[r²SCAN] missing O atom with H added, near the boundary of amorphous SiO2 on amorphous InGaZnO4 (model 2), 1.3 Å into the amorphous InGaZnO4 from interface 2 (remark: one site in one model; shallow levels aren't counted; the passivant doesn't stay bonded at the defect; its depth differs with its charge): stable charge across the gap of amorphous InGaZnO4 = 3 e
[r²SCAN] an O vacancy with added F near the interface of amorphous Al2O3 on amorphous InGaZnO4, 6.6 Å into the amorphous InGaZnO4 from interface 2 (remark: one site in one model; shallow levels aren't counted): stable charge across the gap of amorphous InGaZnO4 = 1 e